Calculated properties

SevenNet-0 (machine-learned potential) gives ordered Ge₀.₁₂₅Si₀.₈₇₅C in R3m (remark: without LO-TO splitting) a highest zone-center phonon frequency of 839 cm⁻¹.